Simulation summary

gas-phase protolysis Cu(P(CH3)3)Cp + CH3OH → Cu(P(CH3)3)(CH3O) + CpH; ωB97X-D3(BJ); d(Cu-C) for the reacting bond of reactant 1: 2.22 angstrom; Mayer bond order of the reacting Cu-C bond in the first reactant: 1.34; q_Hirshfeld(Cu) in the first reactant: 0.28 e; H–O interatomic distance for the bond undergoing reaction in the second reactant: 0.96 angstrom; Mayer bond order in reactant 2 of the H–O bond involved in the reaction: 0.98